Computed values

At the optB88-vdW level, the (010) surface plane of orthorhombic cadmium stannate (thickness t = 15.2 Å) shows a valence band maximum below the vacuum level of 6.12 eV.
At the DFT-HSE06 level, a neutral S interstitial in Cd3Hg2S4Se [Cm] (30-atom cell) (remark: doubtful) shows a calculated largest spacing between adjacent energy levels near the Fermi level of 0.894 eV.
At the DFT-PBE level, V_O⁰ in rutile titanium dioxide (48-atom simulation cell) (remark: doubtful: the moment doesn't fit the electron count, so bands are partly filled on this k-mesh) shows a net spin magnetic moment per cell of 1.552 Bohr magnetons and a maximum spin magnetic moment on a single atom of 0.234 Bohr magnetons.
At the SevenNet-l3i5 (machine-learned potential) level, a sheet of HfZr2VSe8 [C2/m] (1-layer) (remark: doubtful: it includes the strain energy of another functional's geometry) shows a formation enthalpy of -1.13 eV/atom.
According to DFT-PBE, the (11-20) surface plane of SnGe3 [R3m] (H-terminated 8.5 Å slab) has a CBM depth below vacuum of 3.86 eV.
According to PBE+D3(BJ), a sheet of Sn3Se2S4 [P-1] (1-layer) has a cleaving energy of 0.33 J/m2.
According to PET-OMAD-S (machine-learned potential), the (11-20) surface plane of InGaSb2 [P3m1] (thickness t = 6.8 Å) has an E_surf of 0.41 J/m2.
In the lab, bulk Al2O3 (θ, C2/m) shows a band gap of 7.4 eV. At the DFT-PBEsol level, the (001) surface plane of theta-alumina [C2/m] (thickness t = 10.9 Å) shows a calculated band gap of 2.78 eV.
At the DFT-PBE level, the (11-20) surface of MgZn2O3 [P3m1] (8.2 Å film) shows an E_surf of 1.01 J/m2.
According to DFT-PBEsol, the (100) surface plane of KAuS [Cmcm] (thickness t = 9.4 Å) has a valence band maximum below the vacuum level of 4.30 eV.
According to DFT (LDA), the (110) surface of chalcopyrite NaPN2 [I-42d] (10.5 Å film) (remark: doubtful: it includes the strain energy of another functional's geometry) has an E_surf of 1.77 J/m2.
At the DFT-PBEsol level, the (110) surface of YbH2 [Pnma] (7.4 Å film) (remark: 4f levels left out) shows a valence band maximum below the vacuum level of 4.64 eV.
At the DFT-PBEsol level, Sc3AlIn2N6 [Pmm2] (remark: doubtful: the cell and its end members may not have kept one structure) shows an alloy formation enthalpy from the Pmm2 parent compounds ScInN2 and ScAlN2 of 44.09 meV atom⁻¹.
At the DFT-r2SCAN level, V_Cs⁰ in β-pyrochlore CsOs2O6 (pure-element reservoirs, 36-atom supercell) (remark: doubtful: it includes the strain energy of another functional's geometry) shows a formation enthalpy of 4.19 eV.
According to DFT-PBEsol, Al substituting for Sc in InScGa2O6 [R3] (1 in 4) has a substitutional energy of 1.57 eV.
According to DFT-r2SCAN, SnSi9Ge2 [Fmm2] has a H_V (empirical estimate) of 6.978 GPa, an isotropic aggregate V_P of 6.682 km s⁻¹, a S-wave velocity of the polycrystalline material of 3.836 km s⁻¹ and a θ_D from elastic constants of 447.6 K.
According to DFT-HSE06, a (11-20) film of MgSnAs2 (about 9 Å thick (on the ordered crystal's own axes), with P for the outermost As) has a calculated band gap of 1.16 eV.
According to DFT-PBE, V_Nb⁰ (next to 6 P) in TaNb3AsP3 [Pmm2] (pure-element reservoirs, 32-atom supercell) (remark: doubtful: it includes the strain energy of another functional's geometry) has a formation enthalpy of 4.45 eV.
At the DFT-PBE level, Rb8Se3S [Pm-3m] shows a formation enthalpy of -1.05 eV/atom.
According to PET-MAD-S 1.6 (machine-learned potential), the (100) surface plane of Si5C3Ge2 [C2] (thickness t = 11.4 Å) (remark: doubtful: the cells may differ in a second way, such as a distortion that only some of them made, so their differences needn't come from the stated change) has an E_surf of 1.73 J/m2.
According to DFT-r2SCAN, As_Si in Co2CrSi [Fm-3m] (site fraction 1/8) has a density of states within about 0.4 eV of the Fermi energy of 0.401 states/eV per atom, a net spin magnetic moment per cell of 33 Bohr magnetons and a maximum spin magnetic moment on a single atom of 2.148 Bohr magnetons.
At the BLYP+D3(BJ) level, Al_Si (site 1 of 3) in Si3GeO8 [P1] (site fraction 1/6) (remark: doubtful: it includes the strain energy of another functional's geometry) shows a substitutional energy of 1.52 eV.
According to DFT-PBE, AlInO3 [R3c] has a formation enthalpy of -2.23 eV/atom.
According to DFT-PBEsol, the (11-20) surface plane of K4ZnAs2 [R-3m] (thickness t = 11.4 Å) has a calculated band gap of 0.54 eV.